formula	space group	case	theory	E<sub>top</sub> − E<sub>other</sub> for CO (RPA, most favorable other site) [eV]
Nb5Ge3C	P63/mcm	(10-10) surface, sites: 2	the study of adsorption in the RPA (on RPBE's orbitals and structures)	0.57
monoclinic Ni<sub>7</sub>Ge<sub>3</sub>	C2/m, no. 12	(100) slab	the study of adsorption in the RPA (on RPBE's orbitals and structures)	0.10
ZrTiN2	R-3m	(10-14) surface, sites: 2	the study of adsorption in the RPA (on RPBE's orbitals and structures)	-0.09
tetragonal Nb<sub>4</sub>RuPt<sub>3</sub>	I4/mmm, no. 139	(101) slab, sites: 2	the study of adsorption in the RPA (on RPBE's orbitals and structures)	0.08
monoclinic TaNiPd<sub>4</sub>Au<sub>4</sub>	C2/m, no. 12	(100) slab	the study of adsorption in the RPA (on RPBE's orbitals and structures)	-0.39
LiPdAl2	Fm-3m	(110) surface, sites: 2	the study of adsorption in the RPA (on RPBE's orbitals and structures)	-0.05
tetragonal TiMoGa<sub>6</sub>	I4<sub>1</sub>/amd, no. 141	(001) slab	the study of adsorption in the RPA (on RPBE's orbitals and structures)	-0.40
NbZnGa2	I4/mmm	(101) surface, sites: 2	the study of adsorption in the RPA (on RPBE's orbitals and structures)	-0.19
PtCd	P4/mmm	(101) surface, sites: 2	the study of adsorption in the RPA (on RPBE's orbitals and structures)	-0.27
orthorhombic Ca<sub>2</sub>Pd<sub>5</sub>Ga<sub>4</sub>	Fmmm, no. 69	(001) slab	the study of adsorption in the RPA (on RPBE's orbitals and structures)	-0.03
Cu3Au-type Pt<sub>3</sub>Sn	-	(111) slab, sites: 2	the study of adsorption in the RPA (on RPBE's orbitals and structures)	-0.05
rhombohedral Ba<sub>2</sub>PdSi	R3m, no. 160	(0001) slab	the study of adsorption in the RPA (on RPBE's orbitals and structures)	0.30
MgIr2Sn2	P-3m1	(11-20) surface, sites: 2	the study of adsorption in the RPA (on RPBE's orbitals and structures)	-0.57
Nb3Mo2Ge3C	P63/mcm	(10-10) surface, sites: 2	the study of adsorption in the RPA (on RPBE's orbitals and structures)	-0.21
rhombohedral V<sub>4</sub>Pd<sub>2</sub>C<sub>3</sub>	R-3m, no. 166	(0001) slab	the study of adsorption in the RPA (on RPBE's orbitals and structures)	-0.09
Rh	-	(111) slab	the study of adsorption in the RPA (on RPBE's orbitals and structures)	-0.14